Relaxed structures from a DFT study of Pd on Zr's site in HfZrO4 (P-1)

They can include metastable forms and reference structures, such as a clean host or a free molecule. Learned potentials proposed many of the starting structures, and made any amorphous part.

A periodic cell (Hf24O96PdZr23, charge -4), relaxed in r2SCAN:
144
Lattice="4.2063 -10.4216 -5.2528 -4.2767 -10.3946 5.2606 -6.9153 -0.0147 -10.4522" pbc="T T T"
Zr -3.511 -10.632 -14.153
O -2.82 -8.922 -13.169
O -4.332 -11.282 -12.25
O -4.293 -6.113 -12.257
Hf -3.099 -12.762 -11.56
Hf -3.068 -7.688 -11.579
O -4.876 -13.858 -11.278
O -4.874 -8.671 -11.273
O -6.76 -16.875 -10.563
O -6.733 -11.694 -10.568
O -6.701 -6.497 -10.563
O -6.676 -1.317 -10.592
O -1.646 -11.814 -10.459
O -2.147 -9.028 -10.227
O -3.975 -12.101 -9.668
O -3.912 -6.93 -9.663
Hf -5.681 -18.444 -9.422
Hf -5.609 -13.229 -9.375
Hf -0.485 -8.069 -9.364
Hf -5.584 -8.045 -9.373
Hf -5.593 -2.842 -9.35
Zr -2.724 -15.869 -8.957
Zr -2.665 -10.635 -8.996
Zr -2.693 -5.461 -8.957
Zr -7.848 -15.86 -8.906
Zr -7.838 -10.645 -8.923
Zr -7.805 -5.434 -8.911
O -4.446 -14.747 -8.673
O -4.452 -9.549 -8.654
O -4.431 -4.384 -8.659
O 0.717 -9.551 -8.617
O -6.26 -11.78 -7.958
O -1.108 -6.57 -7.951
O -6.35 -1.503 -8.008
O -6.244 -16.915 -7.945
O -1.087 -11.764 -7.924
O -6.241 -6.61 -7.947
O -6.755 -14.261 -7.712
O -1.628 -14.252 -7.743
O -6.756 -9.085 -7.713
O -1.592 -9.081 -7.685
O -6.709 -3.922 -7.695
Pd -4.643 -19.798 -7.473
O -3.414 -16.465 -7.006
O -8.524 -11.261 -6.959
O -3.421 -11.297 -7.037
O 1.722 -11.296 -7.03
O -3.411 -6.123 -7.027
O -8.488 -5.99 -6.975
Zr -5.173 -15.41 -6.737
Zr -5.16 -10.208 -6.736
Zr -0.011 -10.202 -6.733
Zr -5.138 -5.004 -6.722
Hf -2.29 -18.02 -6.292
Hf -7.382 -12.818 -6.293
Hf -2.258 -12.795 -6.323
O -9.224 -8.437 -6.273
Hf -7.387 -7.607 -6.323
Hf -2.235 -7.611 -6.306
O 1.154 -8.644 -6.062
O -9.125 -13.877 -6.045
O -3.972 -13.868 -6.04
O -3.95 -8.701 -6.018
O -3.93 -3.518 -6.008
O -3.89 -19.037 -5.814
O -5.816 -11.705 -5.359
O -5.816 -16.884 -5.32
O -0.679 -11.702 -5.33
O -5.79 -6.507 -5.333
O -0.674 -6.502 -5.347
O -6.288 -14.357 -5.105
O -1.162 -14.341 -5.123
O -6.295 -9.121 -5.102
O -1.143 -9.146 -5.096
O -6.273 -3.977 -5.101
O -1.1 -3.971 -5.098
O -8.075 -12.317 -4.374
O 2.119 -12.157 -4.445
O -2.996 -12.149 -4.423
O -8.121 -6.973 -4.421
O -2.992 -6.959 -4.411
O 2.137 -6.959 -4.438
O -2.953 -1.768 -4.397
O -3.002 -17.316 -4.349
Hf 0.426 -13.221 -4.156
O -9.046 -9.876 -4.228
Hf -4.719 -2.782 -4.151
Hf -4.741 -13.204 -4.13
Hf -4.728 -8.048 -4.125
Hf 0.435 -8.039 -4.142
Zr -1.823 -15.829 -3.702
Zr -1.8 -10.642 -3.694
Zr -1.803 -5.439 -3.7
Zr -7.13 -10.635 -3.645
O 1.567 -14.758 -3.457
O 1.518 -9.603 -3.482
O -3.552 -14.709 -3.41
O -3.505 -9.533 -3.426
O -3.521 -4.348 -3.416
O -0.238 -16.965 -2.729
O -5.257 -11.771 -2.732
O -0.229 -11.784 -2.725
O -0.213 -6.574 -2.729
O -5.335 -6.544 -2.741
O -0.758 -19.456 -2.53
O -5.871 -14.265 -2.48
O -0.721 -14.25 -2.487
O -5.776 -9.036 -2.477
O -0.731 -9.049 -2.48
O -0.694 -3.855 -2.489
O -2.545 -16.453 -1.766
O -7.57 -11.387 -1.824
O -2.513 -11.28 -1.769
O -2.513 -6.081 -1.767
Zr -4.286 -15.388 -1.501
Zr 0.868 -15.373 -1.513
Zr -4.279 -10.204 -1.519
Zr 0.883 -10.19 -1.534
Zr -4.257 -4.979 -1.515
Zr 0.904 -5.003 -1.523
Hf -1.382 -18.005 -1.1
Hf -6.499 -12.788 -1.072
Hf -1.362 -12.804 -1.072
Hf -1.352 -7.602 -1.066
Hf -1.32 -2.379 -1.074
O -3.09 -13.861 -0.788
O -3.065 -8.667 -0.792
O -3.05 -3.467 -0.802
O -4.913 -11.696 -0.083
O -4.893 -6.48 -0.094
O -0.369 -19.534 0.012
O -0.276 -14.328 0.124
O -5.372 -9.14 0.138
O -0.266 -9.132 0.127
O -0.24 -3.937 0.126
O -2.104 -12.179 0.85
O -2.085 -6.968 0.857
Hf -3.843 -13.224 1.123
Hf -3.819 -8.034 1.118
Zr -6.056 -10.625 1.55
O -2.675 -14.748 1.811
O -2.679 -9.596 1.775
O -4.465 -11.754 2.528
Zr -3.333 -10.148 3.785

A periodic cell (Hf24O96PdZr23, charge -3, atomic moments summing to 1 μB), relaxed in r2SCAN:
144
Lattice="4.2063 -10.4216 -5.2528 -4.2767 -10.3946 5.2606 -6.9153 -0.0147 -10.4522" pbc="T T T"
Zr -3.521 -10.636 -14.126
O -2.711 -8.949 -13.127
O -4.298 -6.114 -12.27
O -4.355 -11.304 -12.246
Hf -3.161 -12.816 -11.577
Hf -3.092 -7.669 -11.591
O -4.894 -13.9 -11.266
Pd -0.66 -10.286 -11.285
O -4.887 -8.668 -11.28
O -6.747 -16.9 -10.56
O -6.74 -11.703 -10.562
O -6.711 -6.5 -10.563
O -6.663 -1.297 -10.583
O -1.702 -11.916 -10.462
O -2.213 -9.027 -10.249
O -3.993 -12.12 -9.663
O -3.926 -6.926 -9.662
O -3.92 -17.369 -9.643
Hf -0.45 -8.056 -9.454
Hf -5.633 -13.234 -9.362
Hf -5.592 -8.042 -9.37
Hf -5.667 -18.482 -9.336
Hf -5.607 -2.849 -9.348
Zr -2.695 -10.651 -8.967
Zr -2.694 -5.464 -8.958
Zr -7.844 -15.865 -8.908
Zr -2.732 -15.863 -8.949
Zr -7.843 -10.647 -8.918
Zr -7.817 -5.452 -8.913
O -4.457 -14.738 -8.664
O -4.46 -9.555 -8.648
O 0.757 -9.503 -8.645
O -4.426 -4.361 -8.648
O -1.099 -6.595 -7.983
O -6.366 -1.521 -7.999
O -6.221 -16.938 -7.937
O -6.27 -11.781 -7.938
O -1.088 -11.768 -7.942
O -6.245 -6.608 -7.942
O -6.767 -14.261 -7.702
O -1.61 -14.247 -7.739
O -6.761 -9.083 -7.707
O -1.588 -9.096 -7.714
O -6.737 -3.949 -7.69
O -3.376 -16.384 -6.991
O -8.559 -11.282 -6.984
O -3.422 -11.297 -7.034
O 1.717 -11.296 -7.043
O -8.543 -6.081 -6.996
O -3.402 -6.118 -7.025
Zr -0.016 -10.194 -6.757
Zr -5.169 -15.391 -6.73
Zr -5.169 -10.206 -6.727
Zr -5.138 -5.013 -6.725
Hf -2.274 -17.984 -6.319
Hf -7.398 -12.805 -6.277
Hf -2.251 -12.796 -6.318
Hf -7.388 -7.621 -6.289
Hf -2.227 -7.625 -6.33
O -4.024 -18.812 -6.096
O -9.145 -8.612 -6.088
O -9.121 -13.89 -6.023
O -3.983 -13.847 -6.032
O -3.945 -8.701 -6.028
O 1.175 -8.672 -6.046
O -3.941 -3.49 -6.023
O -0.667 -6.511 -5.36
O -5.848 -16.86 -5.324
O -0.671 -16.884 -5.337
O -5.838 -11.694 -5.321
O -0.679 -11.693 -5.338
O -5.79 -6.524 -5.334
O -6.301 -14.333 -5.092
O -1.161 -14.331 -5.119
O -6.275 -9.135 -5.108
O -1.141 -9.147 -5.109
O -6.272 -4.006 -5.101
O -1.11 -3.97 -5.108
O -2.989 -17.331 -4.379
O -8.147 -12.212 -4.377
O 2.121 -12.153 -4.447
O -2.999 -12.149 -4.419
O -2.982 -6.972 -4.419
O 2.14 -6.962 -4.438
O -2.943 -1.802 -4.377
Hf 0.426 -13.22 -4.151
Hf -4.74 -13.209 -4.123
Hf -4.723 -8.041 -4.135
Hf 0.435 -8.049 -4.143
Hf -4.707 -2.829 -4.128
Zr -1.819 -15.827 -3.703
Zr -1.81 -10.639 -3.699
Zr -1.797 -5.453 -3.711
Zr -7.074 -10.615 -3.626
O -8.714 -9.558 -3.626
O 1.543 -9.586 -3.458
O 1.566 -14.757 -3.448
O -3.555 -14.727 -3.419
O -3.536 -9.542 -3.423
O -3.524 -4.375 -3.428
O -0.244 -16.98 -2.729
O -5.278 -11.788 -2.708
O -0.241 -11.783 -2.727
O -5.33 -6.553 -2.727
O -0.211 -6.58 -2.734
O -0.755 -19.462 -2.521
O -5.87 -14.275 -2.476
O -0.729 -14.26 -2.487
O -0.737 -9.057 -2.488
O -5.844 -9.034 -2.49
O -0.695 -3.86 -2.491
O -2.541 -16.476 -1.773
O -2.529 -11.279 -1.771
O -2.51 -6.085 -1.776
O -7.521 -11.285 -1.741
Zr -4.285 -15.404 -1.509
Zr 0.846 -15.401 -1.512
Zr -4.295 -10.203 -1.518
Zr 0.868 -10.189 -1.525
Zr -4.246 -4.979 -1.509
Zr 0.897 -5.002 -1.523
Hf -1.376 -18.009 -1.082
Hf -6.486 -12.804 -1.062
Hf -1.376 -12.803 -1.074
Hf -1.357 -7.607 -1.073
Hf -1.321 -2.377 -1.07
O -3.095 -13.874 -0.792
O -3.082 -8.671 -0.802
O -3.048 -3.462 -0.804
O -4.913 -11.697 -0.079
O -0.308 -19.555 0.056
O -0.295 -14.339 0.127
O -5.402 -9.13 0.121
O -0.273 -9.135 0.127
O -0.25 -3.936 0.125
O -2.119 -12.168 0.839
O -2.103 -6.965 0.833
Hf -3.844 -13.233 1.119
Hf -3.832 -8.027 1.099
Zr -6.063 -10.636 1.542
O -2.671 -14.749 1.812
O -2.669 -9.556 1.786
O -4.47 -11.762 2.525
Zr -3.381 -10.169 3.733

A periodic cell (Hf24O96PdZr23, charge -1, atomic moments summing to 1 μB), relaxed in r2SCAN:
144
Lattice="4.2063 -10.4216 -5.2528 -4.2767 -10.3946 5.2606 -6.9153 -0.0147 -10.4522" pbc="T T T"
Zr -3.598 -10.667 -14.167
O -2.482 -9.134 -12.932
O -4.35 -11.313 -12.264
O -4.301 -6.116 -12.258
Pd -0.838 -10.338 -12.245
Hf -3.136 -12.785 -11.558
Hf -3.096 -7.661 -11.52
O -4.869 -13.886 -11.261
O -4.866 -8.682 -11.26
O -6.723 -11.698 -10.56
O -1.598 -11.637 -10.611
O -6.714 -6.499 -10.561
O -6.69 -1.294 -10.586
O -6.734 -16.905 -10.548
O -2.183 -8.994 -10.179
O -3.902 -12.147 -9.657
O -3.932 -6.914 -9.657
O -3.931 -17.362 -9.642
Hf -5.614 -13.228 -9.368
Hf -0.485 -8.077 -9.411
Hf -5.612 -8.028 -9.362
Hf -5.591 -2.858 -9.38
Hf -5.655 -18.436 -9.332
Zr -2.695 -10.6 -8.974
Zr -7.859 -15.85 -8.902
Zr -2.729 -15.842 -8.94
Zr -7.843 -10.639 -8.917
Zr -2.69 -5.451 -8.945
Zr -7.827 -5.439 -8.915
O -4.463 -14.746 -8.658
O 0.703 -9.553 -8.657
O -4.469 -9.547 -8.652
O -4.416 -4.337 -8.65
O -1.124 -11.769 -7.975
O -1.113 -6.584 -7.966
O -6.303 -1.476 -8.011
O -6.277 -16.997 -7.93
O -6.261 -11.776 -7.942
O -6.25 -6.579 -7.941
O -6.762 -14.267 -7.706
O -1.637 -14.257 -7.735
O -6.764 -9.062 -7.701
O -1.594 -9.082 -7.68
O -6.738 -3.898 -7.704
O -3.442 -16.472 -7.019
O -8.568 -11.291 -7
O -3.431 -11.286 -7.025
O 1.704 -11.305 -7.044
O -8.561 -6.099 -7.001
O -3.416 -6.092 -7.018
Zr -5.18 -15.394 -6.727
Zr -5.154 -10.188 -6.742
Zr -0.024 -10.197 -6.745
Zr -5.148 -4.988 -6.736
Hf -2.337 -18.036 -6.304
Hf -7.395 -12.802 -6.294
Hf -2.268 -12.793 -6.328
Hf -7.385 -7.6 -6.287
Hf -2.24 -7.603 -6.316
O -4.027 -19.047 -6.002
O -9.111 -13.883 -6.021
O -3.985 -13.873 -6.027
O -9.1 -8.68 -5.984
O -3.964 -8.671 -6.023
O 1.172 -8.681 -6.034
O -3.951 -3.462 -6.035
O -5.846 -16.862 -5.319
O -0.711 -16.904 -5.343
O -5.82 -11.691 -5.325
O -0.696 -11.699 -5.348
O -5.815 -6.483 -5.327
O -0.674 -6.493 -5.343
O -6.308 -14.323 -5.088
O -1.177 -14.342 -5.116
O -6.283 -9.133 -5.093
O -1.148 -9.135 -5.094
O -6.269 -3.91 -5.097
O -1.135 -3.94 -5.118
O -3.034 -17.35 -4.408
O -3.014 -12.151 -4.416
O 2.108 -12.158 -4.446
O -8.155 -12.141 -4.397
O 2.136 -6.951 -4.434
O -2.997 -6.95 -4.411
O -2.966 -1.759 -4.412
Hf -4.727 -13.236 -4.126
Hf 0.395 -13.233 -4.148
Hf -4.719 -8.019 -4.121
Hf 0.418 -8.027 -4.137
Hf -4.71 -2.787 -4.143
Zr -1.834 -15.851 -3.712
Zr -6.914 -10.65 -3.691
Zr -1.82 -10.637 -3.703
Zr -1.813 -5.427 -3.702
O -3.562 -14.743 -3.419
O 1.563 -14.744 -3.436
O -8.634 -9.502 -3.426
O -3.547 -9.534 -3.417
O 1.586 -9.535 -3.431
O -3.544 -4.323 -3.43
O -0.252 -16.975 -2.721
O -5.345 -11.774 -2.71
O -0.24 -11.77 -2.732
O -5.356 -6.556 -2.72
O -0.223 -6.566 -2.729
O -0.757 -19.465 -2.48
O -5.865 -14.26 -2.47
O -0.739 -14.259 -2.491
O -5.844 -9.053 -2.475
O -0.724 -9.054 -2.487
O -0.701 -3.855 -2.499
O -2.554 -16.492 -1.78
O -7.595 -11.279 -1.768
O -2.539 -11.283 -1.779
O -2.532 -6.079 -1.787
Zr -4.287 -15.401 -1.503
Zr 0.848 -15.383 -1.509
Zr -4.274 -10.182 -1.493
Zr 0.861 -10.183 -1.514
Zr -4.271 -4.984 -1.505
Zr 0.894 -5.005 -1.525
Hf -1.388 -18.001 -1.068
Hf -1.371 -12.8 -1.076
Hf -1.362 -7.59 -1.077
Hf -1.339 -2.394 -1.086
Hf -6.497 -12.81 -1.044
O -3.094 -13.873 -0.79
O -3.076 -8.669 -0.788
O -3.062 -3.471 -0.794
O -4.925 -11.689 -0.088
O -0.3 -19.532 0.146
O -0.28 -14.33 0.128
O -5.395 -9.129 0.147
O -0.274 -9.125 0.126
O -0.246 -3.933 0.114
O -2.123 -12.148 0.826
O -2.113 -6.942 0.823
Hf -3.842 -13.221 1.114
Hf -3.835 -8.011 1.11
Zr -6.066 -10.625 1.549
O -2.675 -14.738 1.814
O -2.662 -9.526 1.82
O -4.476 -11.758 2.521
Zr -3.381 -10.175 3.744

A periodic cell (Hf12O48PdZr11, charge -4), relaxed in r2SCAN with forces of up to 0.20 eV/Å left:
72
Lattice="-6.0065 5.1987 -5.2178 -6.0416 -5.2094 -5.2139 -3.3502 0.0228 10.493" pbc="T T T"
Pd -9.728 -1.058 -7.033
O -7.851 -0.472 -6.65
Hf -7.353 -2.389 -6.265
Hf -7.42 2.809 -6.261
O -9.101 1.896 -6.008
O -6.269 -3.938 -5.16
O -11.04 -1.402 -5.147
O -6.245 1.287 -5.07
O -11.536 1.378 -4.957
O -8.092 3.485 -4.354
O -8.088 -1.83 -4.319
Hf -9.811 2.33 -4.206
Hf -9.872 -2.819 -4.093
Zr -12.037 -0.192 -3.71
Zr -6.925 -0.247 -3.686
O -8.652 0.838 -3.405
O -5.511 3.727 -2.779
O -5.282 -1.343 -2.689
O -6.032 -3.75 -2.63
O -10.445 -1.356 -2.647
O -10.949 1.307 -2.415
O -5.837 1.3 -2.446
O -12.796 -0.871 -1.788
O -7.614 -0.885 -1.758
O -2.49 -0.831 -1.801
O -7.661 4.351 -1.732
Zr -14.53 0.237 -1.499
Zr -4.257 0.218 -1.485
Zr -9.367 0.202 -1.45
Hf -6.413 -2.477 -1.087
Hf -6.47 2.841 -1.043
O -8.23 -3.445 -0.818
O -8.17 1.735 -0.774
O -3.003 1.656 -0.718
O -10.041 -1.276 -0.066
O -4.906 -1.261 -0.093
O -5.391 1.246 0.139
O -10.49 1.294 0.158
O -12.358 -1.726 0.772
O -7.255 -1.716 0.814
O -7.295 3.512 0.829
Hf -8.958 -2.797 1.096
Hf -8.952 2.403 1.122
Zr -6.058 -0.251 1.539
Zr -0.881 -0.172 1.55
Zr -11.264 -0.174 1.737
O -12.828 0.99 1.67
O -7.819 -4.332 1.795
O -2.701 0.815 1.81
O -7.764 0.886 1.822
O -9.445 -1.396 2.518
O -4.485 -1.384 2.515
O -9.569 3.918 2.499
O -4.968 1.374 2.744
O -10.12 -3.815 2.751
O -9.999 1.474 2.751
O -6.76 -0.847 3.472
Zr -3.37 0.225 3.717
Zr -8.556 0.214 3.75
Hf -5.598 -2.397 4.166
Hf -5.58 2.852 4.162
O -7.34 -3.413 4.382
O -7.3 1.736 4.436
O -4.027 -1.265 5.121
O -9.113 3.971 5.14
O -9.085 -1.276 5.22
O -4.502 1.287 5.348
O -6.34 -1.689 6.05
Hf -8.074 -2.822 6.396
Hf -8.021 2.418 6.357
Zr -5.153 -0.203 6.768
O -6.874 0.905 7.073

A periodic cell (Hf12O48PdZr11, charge -4), relaxed in r2SCAN with forces of up to 0.13 eV/Å left:
72
Lattice="-6.0065 5.1987 -5.2178 -6.0416 -5.2094 -5.2139 -3.3502 0.0228 10.493" pbc="T T T"
O -8.443 -0.893 -7.099
Pd -10.285 1.192 -7.055
Hf -7.38 -2.356 -6.351
Hf -7.32 2.816 -6.259
O -8.813 1.641 -5.78
O -6.301 -3.96 -5.212
O -10.992 -1.375 -5.174
O -6.204 1.242 -5.068
O -11.534 1.393 -4.823
O -8.113 -1.747 -4.41
O -8.099 3.52 -4.377
Hf -9.844 -2.787 -4.134
Hf -9.778 2.324 -4.113
Zr -6.908 -0.254 -3.658
Zr -12.009 -0.23 -3.675
Zr -6.828 4.974 -3.69
O -8.593 0.888 -3.287
O -5.442 3.701 -2.773
O -6.16 -3.716 -2.712
O -5.305 -1.304 -2.723
O -10.404 -1.363 -2.636
O -10.898 1.317 -2.373
O -5.803 1.297 -2.437
O -2.486 -0.889 -1.786
O -7.602 -0.91 -1.733
O -12.716 -0.841 -1.701
O -7.624 4.348 -1.74
Zr -4.239 0.19 -1.495
Zr -9.328 0.211 -1.405
Zr -14.44 0.263 -1.423
Hf -6.38 -2.464 -1.052
Hf -6.393 2.869 -1.052
O -8.19 -3.452 -0.762
O -3.067 1.759 -0.838
O -8.131 1.741 -0.737
O -4.855 -1.279 -0.073
O -10.055 -1.261 -0.023
O -5.366 1.235 0.14
O -10.478 1.316 0.176
O -12.282 -1.924 0.901
O -7.224 -1.708 0.863
O -7.257 3.501 0.858
O -13.123 0.566 0.995
Hf -8.923 2.393 1.139
Hf -8.932 -2.806 1.152
Zr -11.379 -0.195 1.578
Zr -6.011 -0.226 1.551
O -7.816 -4.376 1.823
O -2.677 0.837 1.784
O -7.746 0.88 1.828
O -4.444 -1.384 2.532
O -9.538 3.875 2.544
O -9.446 -1.366 2.565
O -10.118 -3.836 2.735
O -4.94 1.381 2.747
O -10.054 1.383 2.78
O -6.662 -0.749 3.523
Zr -8.492 0.214 3.737
Zr -3.315 0.246 3.71
O -7.405 -3.201 4.2
Hf -5.564 -2.38 4.161
Hf -5.547 2.808 4.19
O -7.306 1.786 4.406
O -3.994 -1.252 5.143
O -9.09 3.913 5.146
O -9.147 -1.264 5.183
O -4.461 1.275 5.35
O -6.285 -1.806 6.097
Hf -8.063 -2.828 6.308
Hf -8.035 2.375 6.383
Zr -5.11 -0.22 6.784
O -6.877 0.813 7.036

A periodic cell (Hf12O48PdZr11, charge -3, atomic moments summing to 1 μB), relaxed in r2SCAN with forces of up to 0.12 eV/Å left:
72
Lattice="-6.0065 5.1987 -5.2178 -6.0416 -5.2094 -5.2139 -3.3502 0.0228 10.493" pbc="T T T"
O -8.349 -0.805 -7.014
Pd -10.108 0.339 -7.049
Hf -7.356 -2.377 -6.339
Hf -7.364 2.835 -6.285
O -9.069 1.878 -5.997
O -6.327 -3.922 -5.175
O -11.004 -1.363 -5.183
O -6.271 1.26 -5.111
O -11.517 1.405 -4.938
O -8.096 -1.763 -4.395
O -8.078 3.481 -4.368
Hf -9.807 2.36 -4.153
Hf -9.853 -2.767 -4.137
Zr -12.024 -0.201 -3.704
Zr -6.921 -0.241 -3.672
O -8.643 0.861 -3.393
O -5.388 3.75 -2.753
O -5.296 -1.352 -2.704
O -10.426 -1.341 -2.655
O -5.942 -3.765 -2.603
O -5.831 1.323 -2.474
O -10.935 1.349 -2.42
O -2.476 -0.804 -1.779
O -7.624 4.366 -1.754
O -7.615 -0.876 -1.749
O -12.72 -0.817 -1.712
Zr -9.361 0.227 -1.45
Zr -4.248 0.22 -1.51
Zr -14.431 0.273 -1.415
Hf -6.414 -2.437 -1.063
Hf -6.421 2.87 -1.05
O -3.087 1.81 -0.865
O -8.208 -3.423 -0.794
O -8.165 1.761 -0.777
O -4.893 -1.249 -0.096
O -10.069 -1.243 -0.048
O -10.501 1.321 0.142
O -5.375 1.258 0.125
O -7.267 3.505 0.843
O -12.296 -1.897 0.929
O -7.236 -1.7 0.856
O -13.134 0.618 0.912
Hf -8.942 -2.791 1.142
Hf -8.951 2.416 1.116
Zr -6.035 -0.201 1.539
Zr -0.838 -0.199 1.535
Zr -11.378 -0.158 1.554
O -7.818 -4.363 1.802
O -7.777 0.899 1.814
O -2.655 0.855 1.774
O -9.474 -1.353 2.549
O -4.464 -1.357 2.511
O -9.551 3.887 2.541
O -10.113 -3.829 2.739
O -10.1 1.405 2.746
O -4.938 1.402 2.736
O -6.678 -0.709 3.523
Zr -8.522 0.236 3.715
Zr -3.336 0.255 3.702
Hf -5.599 -2.361 4.143
O -7.461 -3.14 4.162
Hf -5.561 2.824 4.182
O -7.336 1.819 4.401
O -4.02 -1.237 5.13
O -9.132 -1.251 5.192
O -9.116 3.946 5.156
O -4.473 1.294 5.346
O -6.291 -1.831 6.124
Hf -8.087 -2.806 6.293
Hf -8.06 2.388 6.353
Zr -5.124 -0.196 6.778
O -6.913 0.813 7.003

A periodic cell (Hf12O48PdZr11, charge -3, atomic moments summing to 1 μB), relaxed in r2SCAN with forces of up to 0.16 eV/Å left:
72
Lattice="-6.0065 5.1987 -5.2178 -6.0416 -5.2094 -5.2139 -3.3502 0.0228 10.493" pbc="T T T"
O -8.444 -0.916 -7.053
Pd -10.46 0.925 -6.893
Hf -7.4 -2.368 -6.317
Hf -7.346 2.824 -6.255
O -8.876 1.697 -5.815
O -6.276 -3.966 -5.19
O -11.013 -1.375 -5.174
O -6.232 1.266 -5.062
O -11.487 1.37 -4.951
O -8.122 -1.754 -4.377
O -8.114 3.519 -4.372
Hf -9.871 -2.783 -4.121
Hf -9.793 2.36 -4.11
Zr -12.029 -0.228 -3.687
Zr -6.939 -0.226 -3.663
O -8.628 0.897 -3.306
O -5.477 3.729 -2.771
O -6.262 -3.668 -2.715
O -5.321 -1.312 -2.715
O -10.441 -1.342 -2.634
O -10.946 1.342 -2.414
O -5.831 1.308 -2.437
O -2.516 -0.885 -1.793
O -7.637 -0.867 -1.737
O -12.774 -0.849 -1.741
O -7.66 4.364 -1.735
Zr -14.519 0.249 -1.489
Zr -4.257 0.215 -1.484
Zr -9.37 0.237 -1.421
Hf -6.458 -2.411 -1.064
Hf -6.426 2.879 -1.054
O -8.235 -3.432 -0.773
O -3.071 1.746 -0.798
O -8.168 1.758 -0.745
O -4.885 -1.278 -0.084
O -10.066 -1.256 -0.029
O -5.393 1.245 0.139
O -10.508 1.314 0.173
O -7.246 -1.7 0.843
O -7.289 3.524 0.848
O -12.373 -1.768 0.86
Hf -8.956 -2.794 1.129
Hf -8.943 2.405 1.13
Zr -6.032 -0.218 1.546
Zr -0.878 -0.204 1.54
Zr -11.262 -0.219 1.647
O -12.952 0.882 1.607
O -7.798 -4.318 1.817
O -2.738 0.821 1.784
O -7.763 0.899 1.835
O -4.473 -1.363 2.536
O -9.48 -1.343 2.545
O -9.573 3.888 2.526
O -10.121 -3.818 2.741
O -10.064 1.393 2.792
O -4.986 1.393 2.759
O -6.739 -0.821 3.487
Zr -3.363 0.252 3.715
Zr -8.497 0.237 3.751
Hf -5.595 -2.375 4.18
Hf -5.581 2.842 4.188
O -7.353 -3.372 4.372
O -7.305 1.768 4.441
O -4.037 -1.249 5.142
O -9.106 3.943 5.143
O -9.169 -1.251 5.171
O -4.503 1.298 5.363
O -6.364 -1.707 6.068
Hf -8.12 -2.788 6.338
Hf -8.062 2.407 6.389
Zr -5.159 -0.204 6.777
O -6.878 0.894 7.076
